| Compound | Space group | Case | Functional | Mean phonon thermal conductivity κph at room temperature and 20 nm grain size from the Boltzmann transport equation with a machine-learned interatomic potential [W/(m·K)] |
|---|---|---|---|---|
| Be2GeS4 | I-42m | temperature: 300, grain: 20 | Boltzmann equation in PET-MAD, on a structure that the potential relaxed and DFT didn't | 5.19 |
| AlSb | - | temperature: 300, grain: 20 | Boltzmann equation in PET-MAD, on a structure that the potential relaxed and DFT didn't | 5.14 |
| Cu2BeGeS4 | I-4 | temperature: 300, grain: 20 | Boltzmann equation in PET-MAD, on a structure that the potential relaxed and DFT didn't | 1.47 |
| BeSe | F-43m | temperature: 300, grain: 20 | Boltzmann equation in PET-MAD, on a structure that the potential relaxed and DFT didn't | 13.31 |
| ZnIn2GeN4 | I-42m | temperature: 300, grain: 20 | Boltzmann equation in PET-MAD, on a structure that the potential relaxed and DFT didn't | 6.36 |
| ZnAlON | P3m1 | temperature: 300, grain: 20 | Boltzmann equation in PET-MAD, on a structure that the potential relaxed and DFT didn't | 10.59 |
| MgS | Fm-3m | temperature: 300, grain: 20 | Boltzmann equation in PET-MAD, on a structure that the potential relaxed and DFT didn't | 7.85 |
| Y2O2Te | I4/mmm | temperature: 300, grain: 20 | Boltzmann equation in PET-MAD, on a structure that the potential relaxed and DFT didn't | 5.20 |
| ZnBe2Se3 | I-4m2 | temperature: 300, grain: 20 | Boltzmann equation in PET-MAD, on a structure that the potential relaxed and DFT didn't | 5.15 |
| LiYF4 | I41/a | temperature: 300, grain: 20 | Boltzmann equation in PET-MAD, on a structure that the potential relaxed and DFT didn't | 2.82 |
| MgZnBe3S5 | Imm2 | temperature: 300, grain: 20 | Boltzmann equation in PET-MAD, on a structure that the potential relaxed and DFT didn't | 6.32 |
| CaO | P63/mmc | temperature: 300, grain: 20 | Boltzmann equation in PET-MAD, on a structure that the potential relaxed and DFT didn't | 7.67 |